[phonons alone in r²SCAN, at 300 K] FeNiAl5 [Cmcm]: mean free path of conduction electrons at 300 K with the r2SCAN meta-GGA = 13.0 nm
[phonons alone in r²SCAN, at 300 K] Ba2Nd3Te6 [C2/m]: mean free path of conduction electrons at 300 K with the r2SCAN meta-GGA = 9.2 nm
[phonons alone in r²SCAN, at 300 K] Rh4ZnSi2 [P4/mmm]: mean free path of conduction electrons at 300 K with the r2SCAN meta-GGA = 23.5 nm
[phonons alone in r²SCAN, at 300 K] LuGe2 [Cmcm]: mean free path of conduction electrons at 300 K with the r2SCAN meta-GGA = 5.7 nm
[phonons alone in r²SCAN, at 300 K] Sm2AlGe6 [C2/m]: mean free path of conduction electrons at 300 K with the r2SCAN meta-GGA = 8.9 nm
[phonons alone in r²SCAN, at 300 K] cubic Laves phase terbium dialuminide: mean free path of conduction electrons at 300 K with the r2SCAN meta-GGA = 5.4 nm
[phonons alone in r²SCAN, at 300 K] HfPd6Sn [P4/mmm]: mean free path of conduction electrons at 300 K with the r2SCAN meta-GGA = 19.1 nm
[phonons alone in r²SCAN, at 300 K] SrCu3As2 [C2/m]: mean free path of conduction electrons at 300 K with the r2SCAN meta-GGA = 6.1 nm
[phonons alone in r²SCAN, at 300 K] Hf5Sn3B [P63/mcm]: mean free path of conduction electrons at 300 K with the r2SCAN meta-GGA = 4.4 nm
[phonons alone in r²SCAN, at 300 K] ScPtCu2 [I4/mmm]: mean free path of conduction electrons at 300 K with the r2SCAN meta-GGA = 13.7 nm
[phonons alone in r²SCAN, at 300 K] Ti3Ru4Si [P4/mmm]: mean free path of conduction electrons at 300 K with the r2SCAN meta-GGA = 52.7 nm
[phonons alone in r²SCAN, at 300 K] LaNiZn11 [C2/m]: mean free path of conduction electrons at 300 K with the r2SCAN meta-GGA = 6.7 nm
[phonons alone in r²SCAN, at 300 K] Ca2Au6Ge3 [R-3c]: mean free path of conduction electrons at 300 K with the r2SCAN meta-GGA = 2.9 nm
[phonons alone in r²SCAN, at 300 K] Er6BeS5 [C2/m]: mean free path of conduction electrons at 300 K with the r2SCAN meta-GGA = 8.5 nm
[phonons alone in r²SCAN, at 300 K] NbPS [Immm]: mean free path of conduction electrons at 300 K with the r2SCAN meta-GGA = 3.2 nm
[phonons alone in r²SCAN, at 300 K] TiVC2 [R-3m]: mean free path of conduction electrons at 300 K with the r2SCAN meta-GGA = 4.1 nm